DFT results

crystal	case	theory	remark	segregation energy from the same sort of site in bulk TiSi2 (negative if bound) (most stable site) [eV]
substitutional Ta on Ti sites at the (113) twin boundary in C54 TiSi2	1.4 solute atoms per nm², with a the shortest axis and c the longest	DFT-r2SCAN	not checked against measurements; the solute's site lies off the boundary plane	0.13